## a-SiO$_{2}$ (free OH termination) + 4.1 HF(ads)/nm² in a rearranged geometry, 1.45 nm^2 surface supercell
RPBE//r2SCAN+rVV10 results
remark: a rebuilt layer, which a real surface needn't reach; one patch of a glass that a learned potential made
vacuum level shift relative to the unmodified surface, referenced to the electrostatic potential deep in the slab: -0.21 eV

## SiH$_{2}$I$_{2}$* → SiH$_{2}$I* + I* on Si-terminated Mo$_{3}$Si(110) with 8.9 Si/nm² preadsorbed, cell cross-section 1.35 nm^2
harmonic transition-state theory on optB88-vdW//rev-vdW-DF2 results
remark: the same calculation in rev-vdW-DF2 missed its lab check on clean surfaces' barriers; DFT didn't follow the whole path
log10 of the forward rate coefficient in s⁻¹ at 200 °C: 8.2
log10 of the forward rate coefficient in s⁻¹ at 300 °C: 8.8
log10 of the forward rate coefficient in s⁻¹ at 400 °C: 9.2
log10 of the backward rate constant in site⁻¹ s⁻¹ at 300 °C and unit coverages: 1.2
log10 of the reactive uptake coefficient per gas-surface collision at T = 300 °C: -1.6

## cubic beryllium selenide (BeSe) (F$\bar{4}$3m), under [100] uniaxial tensile stress
r²SCAN results
separation of the beryllium–selenium neighbours most extended by the load at 0% applied tensile strain: 2.238 Å
separation of the beryllium–selenium neighbours most extended by the load at 1% applied tensile strain: 2.241 Å
separation of the beryllium–selenium neighbours most extended by the load at 2.5% applied tensile strain: 2.246 Å
separation of the beryllium–selenium neighbours most extended by the load at 5% applied tensile strain: 2.257 Å
separation of the beryllium–selenium neighbours most extended by the load at 7.5% applied tensile strain: 2.269 Å
separation of the beryllium–selenium neighbours most extended by the load at 10% applied tensile strain: 2.283 Å

## C$_{2}$H$_{5}$ on Ru(0001) with 1.3 DMBD nm⁻² preadsorbed, 1.59 nm² cell, dmbd: 2,3-dimethylbutadiene
r2SCAN+rVV10//rev-vdW-DF2 results
remark: the same calculation in rev-vdW-DF2 missed its lab check on clean surfaces
ΔE$_{form}$ (ref. CH$_{4}$(g) and H$_{2}$(g)): 0.92 eV

## the reaction CH3OH* → CH3* + OH* on Ir(111) precovered with 7.8 Cl per nm², 1.03 nm² cell
RPBE//rev-vdW-DF2 results
remark: not checked against measurements; the layer rearranges into a higher form than its reference, and a lower one may exist; the search may have missed a lower arrangement of the layer
reaction energy relative to isolated adsorbed species, without coadsorbate interactions: 0.81 eV

## Al(EtCp) adsorbed on Al-terminated Ni2Al3(10-11)
optB88-vdW//rev-vdW-DF2 results
remark: the same calculation in rev-vdW-DF2 missed its lab check
adsorption energy, with more negative values meaning stronger binding: -1.90 eV
formation energy E$_{f}$ with respect to solid aluminum and gaseous CH$_{4}$ and H$_{2}$: 5.82 eV

## solid Y(C13H28N3)(C5H5)2 (C13H28N3 has SMILES CC(C)N=C([N-]C(C)C)N(C(C)C)C(C)C), molecular crystal, SG P21/c, 4 f.u./primitive cell
rev-vdW-DF2 results
d$_{avg}$(Y–N): 2.330 Å
d$_{avg}$(Y–C): 2.662 Å
shortest intermolecular C···H distance: 2.64 Å
closest intermolecular H···H contact: 2.19 Å
closest intermolecular C···C contact: 3.59 Å

## m-hafnia, Mg–W defect pair (Mg$_{Hf}$–W$_{Hf}$), energetically preferred configuration in each charge state
r²SCAN results
remark: the supercell may bias an open shell's anisotropy; not checked against measurements
lowest principal value of the defect elastic dipole, q = -2, Fermi energy at the valence-band maximum (expansion positive): -7.2 eV
second-largest principal value of the elastic dipole tensor P$_{ij}$ at q = -2 with the Fermi level at the valence band edge (positive sign for expansion): -2.7 eV
maximum eigenvalue of the elastic dipole tensor P$_{ij}$ for q = -2 and E$_{F}$ = E$_{VBM}$ (positive = expansive): 4.5 eV

## interstitially incorporated C close to where the Al$_{2}$O$_{3}$ film meets the 4H-SiC(0001) substrate, 5.4 Å inside 4H-SiC at interface 2 with Al$_{2}$O$_{3}$ (C face, (000$\bar{1}$)), bonds to 1 C plus 2 Si in the +2 charge state and to 4 Si in the -2 charge state
TASK results
remark: one site in one model; its depth differs with its charge; the same calculation in HSE06 missed its lab check
ε(+2/+1) − E$_{VBM}$, 4H-SiC: 0.68 eV
ε(0/-1) − E$_{VBM}$, 4H-SiC: 2.29 eV

## 5-atom niobium cluster supported on β-Si$_{3}$N$_{4}$(10$\bar{1}$0) bearing 4.5 NH$_{2}$ and 4.5 NH per square nanometre, no reaction with the surface
rev-vdW-DF2 results
remark: the same calculation in r2SCAN+rVV10 missed its lab check; rests on an intact structure that is metastable against reacting with the surface; the flat form isn't level
energy of the non-flat (heaped or upright) geometry referenced to the flat-lying geometry: -1.48 eV

## gaseous GaH2(OtBu), name: (tert-butoxo)dihydridogallium
G0W0@ωB97X-D3(BJ)//ωB97X-D3(BJ) results
E$_{B}$ of occupied level 1 (numbered from the HOMO, degenerate levels grouped): 10.1 eV

## Co(0001) (clean surface), ordered monolayer of the sulfonic acid C6H6O3S (R-SO3H → RSO3* + ½ H2, R = phenyl), 3.81 molecules per square nanometre, with 2 in the computational cell
rev-vdW-DF2 results
remark: this kind of calculation missed its lab check; such changes were mostly too negative
work function change upon coating: -2.61 eV

## otherwise clean Si(001)-2×1, band of the Sn-H stretch of SnH bonded to three Si (one mode per cell) at the reacting site before the step H* + H* → H2(g) (at the two atoms of one dimer (Si-H and Sn-H)), 2.4 nm² cell
r2SCAN+rVV10 results
bond length averaged over the stretching bonds: 1.714 Å
Cartesian interatomic force constant along the bond: 12.5 eV/Å²

## SiH$_{3}$CH$_{3}$ on CoSi$_{2}$(111), Si-terminated, precovered with iPr-dad (0.7 nm⁻²), 1.49 nm² cell, iPr-dad: 1,4-diisopropyl-1,4-diazabutadiene
RPBE//rev-vdW-DF2 results
remark: the same calculation in rev-vdW-DF2 missed its lab check on clean surfaces; the clean surface's cell may differ in width
change in adsorption energy relative to the clean surface (positive = weaker binding): 0.02 eV

## a shorted capacitor of wurtzite Al0.67Sc0.33N (0001) between Ru(0001) electrodes, 8 cation planes thick, ordered alloy with zigzag chains of the rarer cation, hcp Ru strained to fit the film, abrupt single-domain model, with 1/3 N added for each outermost cation at its top interface
r2SCAN+rVV10 results
remark: not checked against measurements; such voltages were far off in lab checks, mostly with the wrong sign
built-in potential at zero displacement field (top minus bottom electron barrier): 0.39 V

## silyl-transfer reaction GeH$_{4}$ + SiHCl$_{3}$ → GeH$_{3}$SiCl$_{3}$ + H$_{2}$ in the gas phase
r2SCAN-D4//ωB97X-D3(BJ) results
remark: not checked against measurements
heat of reaction ΔH at 298 K: -7.2 kJ/mol